| Crystal | Space group | Case | Method | Remark | Result |
|---|---|---|---|---|---|
| gaseous P(NH2)2 | - | name: diamidophosphorus | binary-encounter-Bethe (BEB) theory on Hartree-Fock orbitals with an ωB97M-V threshold | not checked against measurements | electron-impact total ionization cross section (TICS) at 50 eV 8.48 Å²; electron-impact total ionization cross section (TICS) at 70 eV 8.83 Å²; electron-impact total ionization cross section (TICS) at 100 eV 8.50 Å²; electron-impact total ionization cross section (TICS) at 200 eV 6.65 Å²; electron-impact total ionization cross section (TICS) at 500 eV 3.86 Å²; electron-impact total ionization cross section (TICS) at 1000 eV 2.33 Å² |
| thermal-mode ALD of RuAl, step 1 RuO4, step 2 AlH(CH3)2, on the Al-terminated RuAl(100) growth surface | - | doses: 10 Pa for 2 s then 100 Pa for 10 s, with 5 s purges | a mean-field microkinetic model on r²SCAN+rVV10//rev-vdW-DF2 (worse than guessing on published processes) | this model missed its lab check; saturation is unsure, as dense layers rebuild the surface; no growth of RuAl, with solid Al2O3 favoured; that may be false, as this functional puts deposition too far uphill; the co-reactant alone keeps depositing its own metal | net growth per cycle (GPC) of Al at 300 °C 0.00 atoms/nm²; net growth per cycle (GPC) of Ru at 300 °C 0.00 atoms/nm²; net growth per cycle (GPC) of Al at 400 °C 0.00 atoms/nm²; net growth per cycle (GPC) of Ru at 400 °C 0.00 atoms/nm² |
| amorphous oxide with a metal composition of In:Ga:Zn = 1:3:6 | - | Zn atom (bonded to 4 O; 3.75 Å from the defect) at an O vacancy (charge +2; the missing O was bonded to 4 Zn; nearest metals Zn at 2.2 Å, Zn at 2.3 Å, Zn at 2.5 Å, Zn at 2.6 Å and Zn at 2.7 Å) | DFT (r2SCAN) | such values missed their lab check; a learned potential made the glass | ⁶⁷Zn C_Q -17.1 MHz; EFG asymmetry parameter η 0.05 |
| antiparallel bilayer of ZrS2 on GaSe sliding from AbbA BaC to AbbA CbA stacking | - | anion positions in capital letters, lowest plane first, strained to remove the lattice mismatch | optB86b-vdW | not checked against measurements | a-axis lattice constant 3.713 Å; Δ(V_vac,top − V_vac,bottom) -10.3 mV; switchable out-of-plane polarization P_2D (half the absolute change in dipole per area) 0.046 pC/m |
| InAs (space group F-43m) doped with Si to 1.1×10²¹ cm⁻³ (6.25% substitution of In) | - | neutral dopants in a periodic supercell, lattice constants fixed at the undoped r2SCAN+rVV10 values, without SOC | HSE06 on r²SCAN geometries | not checked against measurements | VBM shift upon doping, with host-core alignment -0.107 eV; spectral weight retained by the valence band edge 95 %; Si-projected weight of the valence-band edge 0.6 %; shift of the conduction band minimum on doping, referenced to the host atomic cores -0.247 eV; spectral weight retained by the conduction band edge 95 %; proportion of the CBM wavefunction residing on Si 3.6 % |
| diamond cubic Si | Fd-3m | Sb on Si's site next to interstitial H, net spin 0 μB at charge +2 and 1 μB at charge +1 | hybrid DFT (HSE06) | one charge is never the lowest (negative U); the pair isn't bound at some charges | (+2/+1) thermodynamic transition level above the valence band edge 0.65 eV; (+2/+1) thermodynamic transition level below the conduction band edge 0.49 eV |
| reaction RuCp2* → Ru(Cp)* + (Cp)* on Ru(0001) precovered with 1.9 (Cp) per nm² | - | in-plane cell area 1.59 nm² | rev-vdW-DF2 | this method missed its lab check on clean surfaces' barriers; DFT didn't follow the whole path; it binds differently on the clean surface; the clean surface's value is doubtful | TS energy shift, covered minus clean surface, gas-referenced 0.68 eV |
| Cu2O(100) slab with 5.6 bridge-bonded OH per nm² (native Cu oxide model) | - | tetrakis(dimethylamido)titanium adsorbed, A = 1.43 nm² per cell | HSE06-D3(BJ)//r²SCAN+rVV10 | not checked against measurements | adsorption energy for molecular (undissociated) adsorption, negative if favourable -1.24 eV |
| Ruddlesden-Popper-type Ba4Hf3O10 | - | unstressed I4/mmm phase, ideal Ruddlesden-Popper setting with a ≤ b | DFT-PBEsol | not checked against measurements; its symmetry isn't settled | ⟨B–X–B⟩ angle (B = octahedral cation, X = bridging anion) 179.2 deg |
| antipolar o-ZrO2 (010) film (Pbca, freestanding, 6 cation layers thick) | - | hkl in the 10.1 × 5.3 × 5.1 Å cell setting, 2 H2O/51 Å² adsorbed on each face | r²SCAN+rVV10 | not checked against measurements | surface relaxation of the metal-layer spacing d_1,2 compared with the bulk crystal (first layer outermost, mean of both surfaces) -2.4 %; surface relaxation of the metal-layer spacing d_2,3 compared with the bulk crystal (first layer outermost, mean of both surfaces) 0.6 %; surface relaxation of the metal-layer spacing d_3,4 compared with the bulk crystal (first layer outermost, mean of both surfaces) -0.2 % |
| isolated system of one neutral chromium atom and one neutral antimony atom | - | lowest state found, V(r)/(Z_1Z_2e²/4πε_0r) | scalar-relativistic r²SCAN | not checked against measurements | screening function at an interatomic distance of 0.3 Å 0.134; screening function at an interatomic distance of 0.35 Å 0.105; screening function at an interatomic distance of 0.4 Å 0.0844; screening function at an interatomic distance of 0.45 Å 0.0688; screening function at an interatomic distance of 0.5 Å 0.0563; screening function at an interatomic distance of 0.6 Å 0.0366 |
| zinc blende AlN with Mg on 12.5% of the cation sites and Mo on 4.17% of the cation sites | - | stress-free, one quasi-random Al40Mg6Mo2N48 cell | r²SCAN+rVV10 | not checked against measurements | energy relative to the wurtzite phase 53.5 meV per formula unit |
| isolated system of one neutral lithium atom and one neutral ruthenium atom | - | lowest electronic state found, head-on collision, vs. center-of-mass energy | scalar-relativistic MP2 | not checked against measurements | distance of closest approach at 1000 eV 0.3198 Å; distance of closest approach at 3000 eV 0.1861 Å |
| substitutional yttrium at the Zr site in the 180° polarization domain wall lying on (010) in Pca2_1 ZrO2 | - | same tetragonal distortion in both domains, no polar-layer offset, q = -1, defect at nonpolar parent coordinates (0, 0, 0), 54 Å² of DW per defect, DW motion without O leaving its cation tetrahedron | LDA on r²SCAN+rVV10 geometries | not checked against measurements; uncorrected for its images' field, which can attract the wall | ΔE‡ of the domain-wall step through the defect, easier direction 0.044 eV; energy barrier for the domain wall to step through the defect in the harder direction 0.233 eV; overall barrier to wall passage through the defect, lower-barrier direction 0.381 eV; highest overall energy barrier for domain-wall motion past the defect in the harder direction 0.382 eV |
| La in place of Hf paired with a vacancy of O at the head-to-tail 90° domain wall on (011) in polar orthorhombic (Pca21) HfO2 | - | a twin that exchanges b and c, by the operation (a,c,b), charge +1, defect at (0, 0, 0) and (0.25, -0.25, -0.25) of the non-polar parent's cell, 3-fold O site, one defect per 74 Å² of wall | r²SCAN+rVV10 | not checked against measurements; the periodic cell distorts the wall's potential step; uncorrected for its images' field, which can attract the wall | unsigned energy difference of the defect between the two domains 0.000 eV |
| an O vacancy in amorphous Ga2O3 | - | mean over samples | r²SCAN + transition-state theory | a learned potential made the glass; not checked against measurements | log10 D (cm²/s) at 100 °C, q = +2 -24.1; log10 D (cm²/s) at 200 °C, q = +2 -19.3; log10 D (cm²/s) at 300 °C, q = +2 -16.2; log10 D (cm²/s) at 400 °C, q = +2 -14.0 |
| amorphous Ga-Zn oxide (Ga:Zn = 5:1) | - | O atom (bonded to 3 Ga at 1.81 to 2.01 Å), defect-free, quenched sample 1 | r²SCAN with semicore states | such values missed their lab check; a learned potential made the glass | ¹⁷O QCC (C_Q) 5.77 MHz |
| gas-phase dissociative electron attachment e⁻ + Se(vinyl) → Se⁻ + C2H3 | - | - | B2GP-PLYP-D3(BJ)//ωB97X-D3(BJ) | not checked against measurements | thermodynamic threshold energy at 0 K 1.23 eV |
| TiN(001)/a-Ta2O5/TiN(001) stack with an interstitial O | - | interface 1, 2.2 Å on the electrode side, density per area 8.6×10¹³ cm⁻² | DFT-PBEsol | one site in one model; the defect moves or rebonds away from this site | qB(O), the net Bader charge -1.36 e |
| homogeneous gas-phase protolytic reaction between MoO2Cl2 and CH3OH producing MoO2(CH3O)Cl and HCl | - | - | transition-state theory with Eckart tunneling on ωB97M-V//ωB97X-D3(BJ) | this method missed its lab check on rates | base-10 logarithm of the limiting high-pressure rate constant k∞ in cm³ molecule⁻¹ s⁻¹ at 100 °C -18.4; base-10 logarithm of the limiting high-pressure rate constant k∞ in cm³ molecule⁻¹ s⁻¹ at 200 °C -17.5; base-10 logarithm of the limiting high-pressure rate constant k∞ in cm³ molecule⁻¹ s⁻¹ at 300 °C -16.9; base-10 logarithm of the limiting high-pressure rate constant k∞ in cm³ molecule⁻¹ s⁻¹ at 400 °C -16.5 |
| amorphous indium-zinc oxide (1:5 In:Zn) | - | O atom (bonded to 1 In and 3 Zn; 2.87 Å from the defect) at an O vacancy (charge 0; the missing O was bonded to 1 In and 3 Zn; nearest metals Zn at 1.6 Å, Zn at 1.7 Å, In at 2.2 Å, Zn at 2.6 Å and Zn at 3.1 Å) | LAK on r²SCAN geometries | such values missed their lab check; a learned potential made the glass; the sign means little, as η is near 1 | ¹⁷O QCC (C_Q) 2.56 MHz |
| amorphous oxide with a metal composition of In:Ga:Zn = 1:3:2 | - | O atom (bonded to 1 Ga and 3 Zn at 1.81 to 2.04 Å), sample 4, generated by quenching, no defect introduced | LAK on r²SCAN geometries | such values missed their lab check; a learned potential made the glass; the sign means little, as η is near 1 | ¹⁷O QCC (C_Q) 2.62 MHz |
| isolated system of one neutral selenium atom and one neutral yttrium atom | - | lowest unrestricted SCF solution located | scalar-relativistic ωB97M-V | unlike r2SCAN's | net number of unpaired electrons at 1 Å 1; net number of unpaired electrons at 1.3 Å 1; net number of unpaired electrons at 1.4 Å 1; net number of unpaired electrons at 1.5 Å 1 |
| the gas-phase reaction SiMe3(vinyl) → SiMe3 + vinyl | - | - | CCSD(T)//PBE0-D3(BJ) | not checked against measurements | bond dissociation enthalpy at 298 K 418.2 kJ/mol |